Calculated properties

According to hybrid DFT (HSE06), niobium gallium carbide MAX phase(11-20) surface (thickness t = 4.7 Å) has a density of states within about 0.2 eV of the Fermi level of 0.325 states/eV per atom.

According to hybrid DFT (HSE06), TaNbC$_{2}$(101) surface [#141] (thickness t = 11.9 Å) has a density of states within about 0.2 eV of the Fermi level of 0.243 states/eV per atom.

At the DFT (PBEsol) level, ZrPt$_{5}$Zn$_{4}$(110) surface [#123] (thickness t = 8.2 Å) shows a density of states within about 0.2 eV of the Fermi level of 0.548 states/eV per atom.

At the DFT (r2SCAN) level, MgYNi2Ga2 [P-3m1] shows a density of states within about 0.2 eV of the Fermi level of 0.589 states/eV per atom.

According to HISS, NiIn$_{6}$Bi$_{2}$(10-10) surface [#189] (thickness t = 13.8 Å) has a density of states within about 0.2 eV of the Fermi level of 0.331 states/eV per atom.

According to hybrid DFT (HSE06), CaPtGa [P-6m2] has a density of states within about 0.2 eV of the Fermi level of 0.481 states/eV per atom and a mean Fermi velocity of 7.708 10⁵ m/s.

According to DFT (r2SCAN), Nb$_{2}$CSb(11-20) surface [#166] (thickness t = 8.2 Å) has a density of states within about 0.2 eV of the Fermi level of 0.703 states/eV per atom.

At the HSE03 level, Mg$_{5}$Pd$_{6}$Sn(001) surface [#10] (thickness t = 6.6 Å) shows a density of states within about 0.2 eV of the Fermi level of 0.381 states/eV per atom.

At the DFT (r2SCAN) level, the (110) surface of Mg4Ag5Zn [P4/mmm] (6.9 Å film) shows a density of states within about 0.2 eV of the Fermi level of 0.326 states/eV per atom.

At the DFT (r2SCAN) level, Pt$_{2}$NiAl$_{4}$(10-10) surface [#166] (thickness t = 3.6 Å) shows a density of states within about 0.2 eV of the Fermi level of 0.518 states/eV per atom.

At the DFT (PBEsol) level, marcasite-type ruthenium dinitride(100) surface (thickness t = 4.1 Å) shows a density of states within about 0.2 eV of the Fermi level of 0.657 states/eV per atom.

At the DFT (PBEsol) level, VIr$_{3}$ [#221] shows a density of states within about 0.2 eV of the Fermi level of 0.563 states/eV per atom and a mean Fermi velocity of 4.709 10⁵ m/s.

According to hybrid DFT (HSE06), the (100) surface of LaCo2Ga5 [Immm] (6.0 Å film) has a density of states within about 0.2 eV of the Fermi level of 0.564 states/eV per atom.

At the DFT (PBEsol) level, Fe3Ir [R-3m] shows a density of states within about 0.2 eV of the Fermi level of 0.795 states/eV per atom, a mean Fermi velocity of 3.744 10⁵ m/s, a spin polarisation near the Fermi level of 1.53 %, a shear modulus (Hill average) of 93.08 GPa, a Young's modulus (Hill average) of 245.3 GPa and an elastic constant C11 of 389.6 GPa.

At the DFT (r2SCAN) level, the (110) surface of TaRu5Si4 [P4/mmm] (8.2 Å film) shows a density of states within about 0.2 eV of the Fermi level of 0.396 states/eV per atom.

At the DFT (r2SCAN) level, Nb2Pd [I4/mcm] shows a density of states within about 0.2 eV of the Fermi level of 1.036 states/eV per atom.

At the WC level, Nb$_{4}$W$_{3}$(0001) surface [#166] (thickness t = 19.4 Å) (remark: doubtful) shows a density of states within about 0.2 eV of the Fermi level of 0.708 states/eV per atom.

At the DFT (r2SCAN) level, the (100) surface of Cu8GaAl2 [P-1] (3.5 Å film) shows a density of states within about 0.2 eV of the Fermi level of 0.373 states/eV per atom.

According to hybrid DFT (HSE06), the (110) surface of Hf3Ti2N5 [I4/mmm] (8.8 Å film) (remark: doubtful) has a density of states within about 0.2 eV of the Fermi level of 0.315 states/eV per atom.

According to rVV10, L12 Fe$_{3}$Ni has a density of states within about 0.2 eV of the Fermi level of 1.450 states/eV per atom, a mean Fermi velocity of 2.446 10⁵ m/s, a spin polarisation near the Fermi level of 19.71 % and a largest spin moment on one atom of 1.793 μB.

At the DFT (r2SCAN) level, the (11-20) surface of BaRhAg2In4 [R-3m] (9.2 Å film) shows a density of states within about 0.2 eV of the Fermi level of 0.502 states/eV per atom.

At the hybrid DFT (HSE06) level, the (001) surface of CaIn3Bi2 [C2/c] (13.4 Å film) (remark: doubtful) shows a density of states within about 0.2 eV of the Fermi level of 0.361 states/eV per atom.

At the hybrid DFT (HSE06) level, the (010) surface of YC [C2/m] (5.2 Å film) shows a density of states within about 0.2 eV of the Fermi level of 0.531 states/eV per atom.

At the DFT (PBEsol) level, a (110)-oriented film of RuPtNi$_{2}$Al$_{2}$ (roughly 8 Å in thickness, outermost Al sites occupied by Ag) shows a density of states within about 0.2 eV of the Fermi level of 1.029 states/eV per atom, a spin polarisation near the Fermi level of -3.27 % and a largest spin moment on one atom of 0.379 μB.